First-principles data

Q: What does r2SCAN+rVV10 give for polar o-Hf₀.₅Zr₀.₅O₂ with 6.25% of the cations replaced by Y and 1.56% of the O sites left vacant as compensation ((001) film at -3% biaxial strain, one quasi-random Hf15Zr15Y2O63 cell, single domain, axis 1 the long one and 3 along the polarization as counted from fluorite) (remark: not checked against measurements)?
A: The C11 is 459 GPa, the C22 is 387 GPa, the C33 is 426 GPa, the C23 is 156 GPa, the C13 is 152 GPa and the C12 is 219 GPa.

Task: estimate the ωB97M-V/SMD//B3LYP-D4 with no outer waters result for [Pb(HO₂)₃]⁻(aq) (distorted trigonal pyramidal, singlet, ligand bound by 3 O, protonated at O ×3; ligand, in any protonation state: peroxide).
Answer: Pb–O(ligand) WBI 0.42